First-principles data

Q: What does transition-state theory on r²SCAN+rVV10 give for H2 adsorbed on Si(100)-(2×1), with one H on each dimer atom, carrying the product of Mo(MeCp)(CO)2(NO) → Mo(MeCp)(CO)(NO)* + CO (1.18 nm² surface unit cell, gas-phase pressure of 10 Pa) (remark: not checked against measurements)?
A: The lg θeq for molecular adsorption at 250 °C, with no reactions considered is -6.9.

Q: What does r²SCAN+rVV10 give for the reaction [C3H5O]* + Ru(tmm)(CO)3 → [C3H5O]Ru(tmm)(CO)2* + CO (Ru(tmm)(CO)3 = tricarbonyl(trimethylenemethane)ruthenium) at a full inhibitor layer of acetone (bound by acetone → C3H5O* + ½ H2; 3.4 per nm²) on bare TiN(100) surface (simulation cell cross-section 1.78 nm²) (remark: not checked against measurements; a higher saddle may lie on the way; from a constrained structure, not a true saddle; the constraint may raise the top; the true top may be higher)?
A: The energy of the transition state with respect to the separated reactants is 2.21 eV.

Q: What does r²SCAN+rVV10 give for the reaction O-H* + HfCp(NMe2)3 → O-Hf(C5H5)(NMe2)2* + HNMe2 (HfCp(NMe2)3 = (cyclopentadienyl)tris(dimethylamido)hafnium) at a full inhibitor layer of octylphosphonic acid (bound by OctPO3H2 + OH* → PC8H18O3* + H2O; 4.1 per nm²), less one molecule per cell, on amorphous SiO2 surface with an OH density of 4.1 nm⁻² (simulation cell cross-section 1.45 nm²) (remark: one patch of a glass that a learned potential made; the reference layer relaxed to a lower form; the slab has a lower form)?
A: The H–N distance between the reacting atoms in the transition state is 1.03 angstrom, the Hf–O distance between the reacting atoms in the transition state is 2.88 angstrom, the O–H distance between the reacting atoms in the transition state is 1.71 angstrom and the Hf–N distance between the reacting atoms in the transition state is 2.35 angstrom.

Q: What does ωB97M-V//r²SCAN+rVV10 give for the reaction Ru(dmbd)(CO)3 → Ru(dmbd)(CO)2* + CO (Ru(dmbd)(CO)3 = tricarbonyl(2,3-dimethylbutadiene)ruthenium) on β-Si3N4(0001) with 6.0 Cl and 6.0 NH per nm² (1.50 nm² cell) (remark: not checked against measurements)?
A: The adsorbed-product state energy with respect to the isolated reactants is 0.72 eV, the overall reaction energy, separated reactants to separated products is 0.85 eV and the product desorption energy is 0.13 eV.

Task: estimate the r²SCAN+rVV10 result for the reaction CoCp2 → C10H9Co* + H* (by C-H scission; CoCp2 = bis(cyclopentadienyl)cobalt) at a full inhibitor layer of bis(dimethylamino)dimethylsilane (bound by SiMe2(NMe2)2 → SiC6H17N2* + ½ H2; 1.9 per nm²), less one molecule per cell, on bare Ru(0001) (1.57 nm² cell).
Answer: transition-state Bader charge of the reacting Ru atom 0.06 e, transition-state Bader charge of the reacting C atom -0.28 e and transition-state Bader charge of the reacting H atom -0.02 e

Task: estimate the transition-state theory on HSE06-D3(BJ)//r²SCAN+rVV10 result for the reaction Ru(CO)3(C4H5)* + H2 → Ru(CO)2(C4H5)(H2)* + CO on wurtzite CoO(0001) with 5.7 bridging OH per nm² (a model of cobalt's native oxide), carrying the product of Ru(tmm)(CO)3 → C7H5O3Ru* + H* (by C-H scission, and then H2O leaves to the gas, taking the surface's OH with it) (1.40 nm² surface unit cell, gas-phase pressure of 10 Pa) (remark: not checked against measurements; a lower path may exist; the precursor's own reaction is doubtful).
Answer: log10(r_net / s⁻¹) per site at 150 °C, competing reactions neglected -27.2, log10(r_net / s⁻¹) per site at 250 °C, competing reactions neglected -21.4, log10(r_net / s⁻¹) per site at 350 °C, competing reactions neglected -17.5 and log10(r_net / s⁻¹) per site at 450 °C, competing reactions neglected -14.6

Task: estimate the transition-state theory on optB88-vdW//r²SCAN+rVV10 result for the reaction HfCl4 → HfCl3* + Cl* at a full inhibitor layer of butyl(dimethylamino)dimethylsilane (bound by SiMe2(nBu)(NMe2) + H* → SiC6H15* + C2H7N; 2.5 per nm²) on amorphous HfO2 with 6.7 OH per nm² (1.19 nm² cell, gas at 10 Pa) (remark: not checked against measurements; from a constrained structure, not a true saddle; in the adsorbed product the ligand only bridges to the surface; one patch of a glass that a learned potential made; other bonds change too; the top may be a constrained point on the way into the layer; the top of the way in, as none of the reaction's own was located; with estimated vibrations).
Answer: common logarithm of the rate coefficient for the reverse process (per second) at 250 °C -9.7

Task: estimate the rev-vdW-DF2//r²SCAN+rVV10 result for the reaction Ru(cymene)(chd) → Ru(cymene)* + chd* (Ru(cymene)(chd) = (1,3-cyclohexadiene)(p-cymene)ruthenium) on Mo(110) (clean surface) (simulation cell cross-section 1.12 nm²) (remark: r2SCAN+rVV10 missed its lab check on barriers; a higher saddle may lie on the way; crowded by its periodic images; the adsorbed molecule has a nearly broken bond).
Answer: activation energy from the adsorbed state 1.98 eV

Q: What does rev-vdW-DF2//r²SCAN+rVV10 give for the reaction Ru(PhEt)(Et-chd) → Ru(Et-chd)* + PhEt* (Ru(PhEt)(Et-chd) = (1-ethyl-1,4-cyclohexadiene)(ethylbenzene)ruthenium) on bare Co(0001) (1.47 nm² cell) (remark: not checked against measurements)?
A: The adsorbed-product state energy with respect to the isolated reactants is -2.40 eV.

Task: estimate the transition-state theory on r²SCAN+rVV10 (no better than guessing on published processes) result for the initial uptake of RuO4 with no inhibitor on bare Ru(0001) versus amorphous InGaZnO4 with 6.9 OH per nm² (precursor at 10 Pa) (remark: this method missed its lab check on sticking probabilities; first steps on ideal surfaces, not a film's selectivity; one patch of a glass that a learned potential made; the limits are for a further step that takes 1 s or no time; the slab has a lower form; this approach missed its lab check on selectivity; uptake on Ru(0001) may be too high).
Answer: lower estimate of log10 of the relative uptake rate, Ru(0001) vs. InGaZnO4, at T = 150 °C 7.8, lower estimate of log10 of the relative uptake rate, Ru(0001) vs. InGaZnO4, at T = 250 °C 7.1, lower estimate of log10 of the relative uptake rate, Ru(0001) vs. InGaZnO4, at T = 350 °C 6.5, orders of magnitude by which uptake on Ru(0001) is faster than on InGaZnO4 at 150 °C, upper limit 11.9, orders of magnitude by which uptake on Ru(0001) is faster than on InGaZnO4 at 250 °C, upper limit 10.8 and orders of magnitude by which uptake on Ru(0001) is faster than on InGaZnO4 at 350 °C, upper limit 11.5

Q: What does r²SCAN+rVV10 give for the reaction O-H* + MoO2Cl2 → O-MoO2Cl* + HCl at a full inhibitor layer of octylphosphonic acid (bound by OctPO3H2 → OctPO3H2*; 4.5 per nm²), less one molecule per cell, on amorphous Al2O3 with 7.2 OH per nm² (1.11 nm² cell) (remark: not checked against measurements; from a constrained structure, not a true saddle; one patch of a glass that a learned potential made; the reference layer relaxed to a lower form; the slab has a lower form; the top may be a constrained point on the way into the layer)?
A: The energy of the transition state with respect to the separated reactants is 0.20 eV.

Task: estimate the rev-vdW-DF2//r²SCAN+rVV10 result for the reaction Hf(NMe2)4 → C8H23HfN4* + H* (by C-H scission; Hf(NMe2)4 = tetrakis(dimethylamido)hafnium) at a full inhibitor layer of acetic acid (bound by AcOH → C2H3O2* + H*; 3.2 per nm²), less one molecule per cell, on bare C54 TiSi2(001) surface (simulation cell cross-section 1.57 nm²) (remark: not checked against measurements; the slab has a lower form).
Answer: activation energy from the adsorbed state 1.54 eV